{"compound": "SiO2(101) (α-cristobalite, 4.9 NH2/nm²)", "system": "band of the free N-H stretch of weakly hydrogen-bonded NH2 bonded to Hf and Si (one mode per cell) at the reacting site after the step N-H* + HfCl4 → N-HfCl3* + HCl, 1.6 nm² per periodic cell", "method": "rev-vdW-DF2", "remark": "not checked against measurements; one of several forms of this termination; the product may have lower forms", "IR band intensity per simulation cell (electric field along the surface normal) [km/mol]": 9.2}